According to r2SCAN, chalcopyrite ZGP has an a-axis length of 5.448 Å and a c of 10.71 Å. Experiment gives ZnGeP2 (I-42d) a = 5.467, c = 10.715 Å (chalcopyrite). At the HSE06 level, the (001) surface plane of tetragonal Ba4InO in I41/a, no. 88 (d_slab = 4.5 Å) shows a work function φ of 2.18 eV. At the GAM level, tetragonal Ca2Pd3Al4Ge in P-4m2, no. 115 shows an electronic density of states near the Fermi level (within about 0.4 eV) of 0.448 states/eV per atom. At the optB88-vdW level, tetragonal Sc5Bi4Te in I4/m, no. 87 shows an electronic density of states near the Fermi level (within about 0.4 eV) of 0.404 states/eV per atom. At the r2SCAN level, a neutral Pb vacancy in orthorhombic Sr3PbTe4 in Pmmm, no. 47 (calculated in a cell of 32 atoms) (remark: doubtful) shows a total spin moment ms of the cell of 0.338 μB and a largest local magnetic moment (spin contribution) of 0.229 μB. At the r2SCAN level, the (110) surface plane of monoclinic Ca2Cr3O8 in C2/m, no. 12 (d_slab = 10.2 Å) shows a largest local magnetic moment (spin contribution) of 2.409 μB. At the WC level, Cl substituting for S in a sheet of SrS2O6 (25% Cl) shows a total spin moment ms of the cell of 1 μB and a largest local magnetic moment (spin contribution) of 0.214 μB. According to r2SCAN, rhombohedral TaRu3 in R-3m, no. 166 has a calculated band-gap energy of 0.00 eV.